DFT results

With r2SCAN meta-GGA, we obtain for Hf3Cu2Ge3 [Cmcm] an interband ε2 (3 eV) of 14 and an interband ε2 (5 eV) of 11.

Calculations on Sc5IrAg4 [P4/mmm] with r2SCAN meta-GGA yield an interband ε2 (3 eV) of 7.9 and an interband ε2 (5 eV) of 6.9.